Simulation summary

- wet-chemical oxidation of the Ge-Ge bond in the germanium model cluster GeH(GeH<sub>3</sub>)<sub>2</sub>-GeH<sub>3</sub> by aqueous H<sub>2</sub>O<sub>2</sub> containing HCl, 3 further explicit waters, etchant at 1 mol/L, its parts already together, one-step oxidation: r2SCAN-D4/SMD//B3LYP-D4 (remark: this method missed its lab check; ωB97M-V's barriers for Ge and SiGe are far above those from measured etch rates) effective activation Gibbs energy at 25 °C (maximum rise above the lowest preceding minimum, reactants included) 95.7 kJ/mol, common logarithm of the transition-state theory (TST) rate per bond per second with 1 molar pre-associated etchant at 25 °C -4.0
- alpha-Al2O3 (R-3c), Cl on O's site next to Hf on Al's site, charge +1, spin 1/2, about C1 symmetry, nucleus: O with 3 Al at 1.85 to 2.05 Å and 1 Hf at 2.18 Å, 2.18 Å from the atom with the most spin: r2SCAN on HSE06 geometries (remark: in a test radical the isotropic part was over 25% off the all-electron value) isotropic hyperfine parameter a for ¹⁷O -8.91 MHz, A<sub>dip</sub>(¹⁷O) (A∥ = A<sub>iso</sub> + 2A_dip) -3.97 MHz